When Mg6ZnSb (Amm2, no. 38) is calculated with r2SCAN meta-GGA, the states at the Fermi level is 0.31 per eV per atom.